{"compound": "O-covered Mo(110) (0.50 ML, threefold sites, 2×1)", "system": "surface Mo atom (bonded to O and 10 Mo, and to Cl of the adsorbate; 1.1 Å below the adsorbate-free surface's top heavy atom; one of 2 alike) beside reacted SiMe3Cl (split into C3H9Si (on O) and Cl (on Mo)), adsorption density 0.89 nm⁻²", "method": "r2SCAN ΔSCF on r2SCAN+rVV10 geometries", "remark": "its lab check passed, but had no case like this; other products may be lower", "binding energy E_b of the molybdenum 3d5/2 level with respect to the Fermi energy after calibration to one experimental line [eV]": 228.04, "Mo 3d5/2 binding energy shift relative to the substrate peak [eV]": 0.14, "initial-state Mo 3d5/2 chemical shift referenced to the substrate signal [eV]": 0.30, "screening component of the substrate-referenced molybdenum 3d5/2 binding-energy shift [eV]": -0.16}